ZrGeSi2O8 in C2, #5, (100) biaxial strain, ε = -4.5% by DFT (PBEsol) -> me* 0.64 m₀
Zn3STe2 in I-4m2 by Stillinger-Weber (force field) -> Hill-averaged shear modulus GH 29.19 GPa, Young's modulus (Voigt–Reuss–Hill average) 77.69 GPa, second-order elastic constant C11 133.9 GPa, second-order elastic constant C12 51.29 GPa, second-order elastic constant C13 58.44 GPa, second-order elastic constant C33 92.86 GPa
ordered AlSe0.5S0.5 in R3m, #160 by HSE06 hybrid DFT -> calculated electronic band gap 2.01 eV
Ag3Cu3Sn2 in R3m, #160 by PET-OMat-S (machine-learned potential) -> mean atomic volume 17.2 Å³ per atom
CuZnO2 in P4mm, #99 by r2SCAN meta-GGA (remark: doubtful: it includes the strain energy of another functional's geometry) -> formation enthalpy -0.90 eV per atom
rock-salt AgCl, (110) biaxial strain, ε = +1.5% by DFT (PBEsol) -> energy difference ΔE with respect to the unstrained lattice 1.013 meV per atom, mean in-plane normal stress in the tension-positive convention 0.571 GPa
ordered Hf0.25Zr0.25Ti0.5O2 in C222, #21, (100) biaxial strain, ε = +1% by r2SCAN meta-GGA -> lattice parameter a 5.442 Å, b-axis length 10.22 Å, c-axis lattice parameter 5.562 Å, density ρ 5.300 g/cc, mean nearest-neighbour (NN) spacing 1.990 Å, minimum distance from Zr to its nearest neighbors 2.038 Å
tetragonal BaTiO3 by DFT (PBEsol) -> calculated electronic band gap 1.76 eV [observed: band gap 3.3 eV (perovskite, approximate)]
ordered ZnS0.75Te0.25 in Cm, #8, under 6 GPa by MACE-MPA-0 (machine-learned potential) -> mean atomic volume 20.7 Å³ per atom
ordered NbAs0.75P0.25 in C2, #5, (010) biaxial strain, ε = +1.6% by PET-MAD-S 1.6+D3(BJ) (machine-learned potential) -> mean atomic volume 17.1 Å³ per atom
Ti2VCN2 in C2/m, -1.5% biaxial strain in the (100) plane, other dimensions held by GFN1-xTB (tight binding) -> energy difference ΔE with respect to the unstrained lattice 6.126 meV per atom, mean in-plane normal stress in the tension-positive convention -8.749 GPa
SnMoSe4, nanosheet by r2SCAN meta-GGA -> WF 5.54 eV
ordered Ge0.2Si0.8 in R-3m, #166 by DFT (PBEsol) -> me* 0.26 m₀
InGa2N3 in P63mc, #186, (0001) biaxial strain, ε = -1.5% by PET-MAD-S 1.6 (machine-learned potential) -> energy difference ΔE with respect to the unstrained lattice 6.532 meV per atom, mean in-plane normal stress in the tension-positive convention -5.580 GPa
ordered Hf0.5Zr0.5N in P4/mmm, #123 by DFT (PBEsol) -> second-order elastic constant C13 103.6 GPa, second-order elastic constant C33 620.6 GPa, second-order elastic constant C44 122.8 GPa, ν_VRH 0.249, polycrystalline longitudinal sound velocity 6.853 km/s, isotropic aggregate VS 3.961 km/s
cubic Rb2SnI6 by HSE06@PBE -> calculated lowest direct band-gap energy E_dir 0.825 eV